First-principles data

Formula; Space group; Case; Method; Average DOS within approximately ±0.4 eV of the Fermi level [states/eV per atom]
Al2RuHf6; #189; neutral ruthenium antisite on the aluminum site, cell size N_atoms = 27; MS-PBEl; 0.968
A15 IrTi3; -; titanium-site zinc, x_Zn = 8.33%; optB86b-vdW; 1.197